Calculated properties

We ran optPBE-vdW on CsCdInCl6 [P312, trigonal] and found that its lowest optical-branch frequency at the BZ center (negative for an imaginary mode) is 39.91 cm-1.

When CoNiV2P4 [P-3m1, trigonal] is calculated with SevenNet-l3i5 (machine-learned potential), the lowest optical-branch frequency at the BZ center (negative for an imaginary mode) is 108.3 cm-1.

When Cs2HfO3 [Cmcm, orthorhombic] is calculated with DFT-LDA (remark: doubtful: it includes the strain energy of another functional's geometry), the ΔE relative to P21/c is -136.1 meV atom⁻¹.

When C8H4N2S2 [P2_1/c, monoclinic] (under 3 GPa pressure) is calculated with HSE06+D3, the a is 3.629 angstrom, the lattice parameter b is 15.84 angstrom, the c is 6.621 angstrom, the volumetric mass density is 1.949 g/cc, the mean distance to the closest neighbouring atom is 1.260 angstrom and the shortest H–neighbor distance in the first coordination shell is 1.079 angstrom.

We ran GGA-PBEsol on CrPd5Cu2 [I4/mmm, tetragonal] (remark: not the ground state; without LO-TO splitting) and found that its highest phonon wavenumber at q = 0 (without LO–TO splitting) is 238 cm-1.

When Ta3Nb2W3 [Immm, orthorhombic] is calculated with r²SCAN+SOC, the DOS near EF (about ±0.2 eV) is 0.875 states/eV per atom.

We ran r²SCAN on Nb2Cu3Ni [P6_3/mmc, hexagonal] and found that its DOS near EF (about ±0.4 eV) is 0.963 states/eV per atom.

We ran PET-OMat-S (machine-learned potential) on CoCu2Al2 [Imm2, orthorhombic] and found that its VRH shear modulus G is 60.01 GPa, its VRH-averaged elastic modulus E is 155.8 GPa, its Voigt-Reuss-Hill Poisson ratio ν_VRH is 0.298, its aggregate compressional wave velocity VP is 5.763 km/s, its polycrystalline transverse sound velocity is 3.090 km/s and its ΘD (elastic) is 440.5 K.

We ran r²SCAN on orthorhombic perovskite YScO3 (under uniaxial strain of -2% in the [001] direction) and found that its median photon energy of the optical transitions is 8.941 eV, its E_strained − E_unstrained is 3.621 meV atom⁻¹ and its stress along the uniaxial loading direction (positive for tension) is -4.454 GPa.

We ran PBEsol+DMFT on NiGeTe2 [P4/nmm] and found that its maximum dynamically screened moment of a d shell in the paramagnetic state is 0.016 μ_B, its maximum equal-time d-shell moment is 0.637 μ_B and its mass enhancement m*/m is 1.009.

We ran GGA-PBEsol on Rh4Fe [R-3m, rhombohedral] (remark: doubtful) and found that its E_f is 0.0 eV/atom.

We ran MACE-MPA-0 (machine-learned potential) on Ti7Si4 [R-3m, rhombohedral] and found that its cell volume per atom is 16 Å³/atom.